formula  case  method  remark  principal ¹⁷⁷Hf hyperfine value (smallest in size) [MHz]  principal ¹⁷⁷Hf hyperfine value (middle in size) [MHz]  principal ¹⁷⁷Hf hyperfine value (largest in size) [MHz]
baddeleyite-type hafnium dioxide  (W<sub>Hf</sub> + V<sub>O</sub>) complex, charge -1, spin 3/2, on the O site with 3 Hf at a mean 2.08 Å, about C1 symmetry, nucleus: Hf with 6 O at 2.04 to 2.25 Å, 2.95 Å from the atom with the most spin  HSE06 hybrid DFT  hardly checked against measurements for such a metal; the isotropic part lacks core polarization  -14.8  -16.0  -16.7